DFT results

As1 Ga2 P1 S6 Se2 in P1 was studied in r2SCAN+D3(BJ) (remark: doubtful: it includes the strain energy of another functional's geometry), where its excess enthalpy over a mechanical mixture of P1 GaAsS3Se and P1 GaPS3Se equals 1.032 meV per atom.